We ran DFT (r2SCAN) on NbHfBN [R3m, No. 160] and found that its resistivity–mean free path product in the basal plane is 9.872 10⁻¹⁶ Ω m² and its product of resistivity and electron mean free path along the c direction is 11.23 10⁻¹⁶ Ω m².
We ran DFT (PBEsol) on Al2Zn2MgCa [P-3m1, No. 164] and found that its resistivity–mean free path product in the basal plane is 13.28 10⁻¹⁶ Ω m², its product of resistivity and electron mean free path along the c direction is 15.87 10⁻¹⁶ Ω m², its Poisson's ratio (Hill) is 0.292, its aggregate compressional wave velocity VP is 5.036 km/s, its polycrystalline shear wave velocity is 2.728 km/s and its θD from the mean sound velocity is 337.3 K.
When TiZr2Al [P4/mmm, No. 123] (fixed MgZr2Ti cell) is calculated with DFT (PBEsol), the resistivity–mean free path product in the basal plane is 10.51 10⁻¹⁶ Ω m² and the product of resistivity and electron mean free path along the c direction is 18.43 10⁻¹⁶ Ω m².
We ran DFT (r2SCAN) on Mo2Si [P-3m1, No. 164] and found that its resistivity–mean free path product in the basal plane is 9.196 10⁻¹⁶ Ω m² and its product of resistivity and electron mean free path along the c direction is 5.845 10⁻¹⁶ Ω m².
We ran DFT (PBEsol) on InCo2Ge2 [P-3m1, No. 164] and found that its resistivity–mean free path product in the basal plane is 14.68 10⁻¹⁶ Ω m², its product of resistivity and electron mean free path along the c direction is 39.12 10⁻¹⁶ Ω m², its Poisson's ratio (Hill) is 0.345, its aggregate compressional wave velocity VP is 4.846 km/s, its polycrystalline shear wave velocity is 2.358 km/s and its θD from the mean sound velocity is 320.5 K.
We ran DFT (PBEsol) on Pt3BaSi2 [P6/mmm, No. 191] and found that its resistivity–mean free path product in the basal plane is 15.13 10⁻¹⁶ Ω m², its product of resistivity and electron mean free path along the c direction is 7.731 10⁻¹⁶ Ω m² and its Poisson's ratio (Hill) is 0.409.
When Zn2AuYGe [I4mm, No. 107] is calculated with DFT (PBEsol), the resistivity–mean free path product in the basal plane is 14.86 10⁻¹⁶ Ω m², the product of resistivity and electron mean free path along the c direction is 25.61 10⁻¹⁶ Ω m², the Poisson's ratio (Hill) is 0.305, the aggregate compressional wave velocity VP is 4.256 km/s, the polycrystalline shear wave velocity is 2.254 km/s and the θD from the mean sound velocity is 284.8 K.
We ran DFT (PBEsol) on MgAuTa2 [P4/mmm, No. 123] (fixed Ta2AuAl cell) and found that its resistivity–mean free path product in the basal plane is 7.456 10⁻¹⁶ Ω m² and its product of resistivity and electron mean free path along the c direction is 21.42 10⁻¹⁶ Ω m².
We ran DFT (r2SCAN) on fluorite-type CoSi2 (-2% uniaxial strain parallel to [111]) and found that its resistivity–mean free path product in the basal plane is 9.378 10⁻¹⁶ Ω m², its product of resistivity and electron mean free path along the c direction is 9.220 10⁻¹⁶ Ω m², its strain energy per atom is 4.517 meV per atom and its longitudinal stress in uniaxial tension (+) or compression (−) is -5.787 GPa.
We ran DFT (r2SCAN) on SnTa2 [I4/mmm, No. 139] and found that its resistivity–mean free path product in the basal plane is 18.38 10⁻¹⁶ Ω m² and its product of resistivity and electron mean free path along the c direction is 14.65 10⁻¹⁶ Ω m².
We ran DFT (PBEsol) on Ti2Nb3 [R-3m] and found that its resistivity–mean free path product in the basal plane is 6.561 10⁻¹⁶ Ω m², its product of resistivity and electron mean free path along the c direction is 8.189 10⁻¹⁶ Ω m², its Poisson's ratio (Hill) is 0.386, its aggregate compressional wave velocity VP is 5.307 km/s, its polycrystalline shear wave velocity is 2.289 km/s and its θD from the mean sound velocity is 299.0 K.
When fluorite-type NiSi2 (+3.6% (111) biaxial strain) is calculated with GAM, the resistivity–mean free path product in the basal plane is 11.16 10⁻¹⁶ Ω m² and the product of resistivity and electron mean free path along the c direction is 13.38 10⁻¹⁶ Ω m².
When GaV2 [I4/mmm, No. 139] is calculated with DFT (PBEsol), the resistivity–mean free path product in the basal plane is 7.400 10⁻¹⁶ Ω m², the Poisson's ratio (Hill) is 0.273, the aggregate compressional wave velocity VP is 6.474 km/s, the polycrystalline shear wave velocity is 3.617 km/s and the θD from the mean sound velocity is 504.0 K.
When YMgB4 [P6/mmm] (1 + 1 superlattice) is calculated with DFT (PBEsol), the resistivity–mean free path product in the basal plane is 14.51 10⁻¹⁶ Ω m², the product of resistivity and electron mean free path along the c direction is 16.11 10⁻¹⁶ Ω m², the Poisson's ratio (Hill) is 0.211, the aggregate compressional wave velocity VP is 8.519 km/s, the polycrystalline shear wave velocity is 5.153 km/s and the θD from the mean sound velocity is 771.0 K.
When Mo2C [R-3m] is calculated with DFT (r2SCAN), the resistivity–mean free path product in the basal plane is 7.238 10⁻¹⁶ Ω m² and the product of resistivity and electron mean free path along the c direction is 11.22 10⁻¹⁶ Ω m².
When AgNbMoAl [P4mm] is calculated with DFT (r2SCAN), the resistivity–mean free path product in the basal plane is 9.486 10⁻¹⁶ Ω m² and the product of resistivity and electron mean free path along the c direction is 24.08 10⁻¹⁶ Ω m².